Calculated properties

Mg2Ir2Al [#139] / r2SCAN / net moment 0.0 μB per atom
LaZrRh2 [#221] / r2SCAN+rVV10 / net moment 0.0 μB per atom
TlSnBr3 [#63] / r2SCAN+rVV10 / net moment 0.0 μB per atom
CaF2-type AuIn2 / PBE / net moment 0.0 μB per atom
WC-type MoN [P-6m2] / r2SCAN+rVV10 / net moment 0.0 μB per atom
lanthanum hexaboride [#221] / PBEsol / net moment 0.0 μB per atom
Li2PdO2 [#71] / r2SCAN / net moment 0.0 μB per atom
thorium [#229] / r2SCAN / net moment 0.0 μB per atom